First-principles data

## Yb2SnGe2 (P4/mbm), neutral Ge-on-Sn antisite, 30-atom cell
r²SCAN results
remark: doubtful: the average over energy may be far from the value at the Fermi level itself, and can even change the other way
N(E) within ~0.4 eV of E_F: 4.339 states/eV per atom

## SrHgPb (Cmc2_1)
HSE12s results
N(E) within ~0.4 eV of E_F: 0.184 states/eV per atom

## MgSc2CSn (P2/m)
LDA results
N(E) within ~0.4 eV of E_F: 0.218 states/eV per atom

## neptunium monoantimonide (Fm-3m), Bi-on-Sb substitution, 1 in 16
LDA results
N(E) within ~0.4 eV of E_F: 3.747 states/eV per atom
spin polarization near the Fermi level: 94.40 %
M_tot per cell: 62.61 μ_B
largest local magnetic moment (spin contribution): 3.590 μ_B

## La2Rh4GaSn3 (C222)
GGA-PBEsol results
N(E) within ~0.4 eV of E_F: 0.700 states/eV per atom

## CoAg (P-3m1), Ni-on-Co substitution (3-fold site), 25% Ni
GGA-PBEsol results
N(E) within ~0.4 eV of E_F: 1.028 states/eV per atom
spin polarization near the Fermi level: -69.05 %
M_tot per cell: 5.875 μ_B
largest local magnetic moment (spin contribution): 1.831 μ_B

## Pd4BiSe (C2/m), Ag-on-Pd substitution (next to 1 Bi, 7 Pd and 3 Se), 1 in 16
GGA-PBEsol results
N(E) within ~0.4 eV of E_F: 0.483 states/eV per atom

## V8Ga2C3N3 (P-3m1)
optB88-vdW results
N(E) within ~0.4 eV of E_F: 0.645 states/eV per atom